Computed values

[transition-state theory on r2SCAN+rVV10 (no better than guessing on published processes)] disordered RuO2 layer on Ru(0001), with 3.8 OH per nm² (a model of ruthenium's native oxide) versus amorphous SiO2 with 4.1 OH per nm², initial uptake of HfCl4 after the inhibitor aniline (100 Pa; a full layer wherever it stays), 10 Pa precursor partial pressure (remark: this method missed its lab check on sticking probabilities; first steps on ideal surfaces, not a film's selectivity; one patch of a glass that a learned potential made; the limits are for a further step that takes 1 s or no time; the slab has a lower form; this approach missed its lab check on selectivity; uptake on oxidised Ru is rough): lower limit of log10 of the uptake rate on oxidized Ru over that on SiO₂ at 250 °C = -12.1, lower limit of log10 of the uptake rate on oxidized Ru over that on SiO₂ at 350 °C = -13.0, log10(r_ox-Ru/r_SiO₂) upper bound (250 °C) = -9.7, log10(r_ox-Ru/r_SiO₂) upper bound (350 °C) = -9.0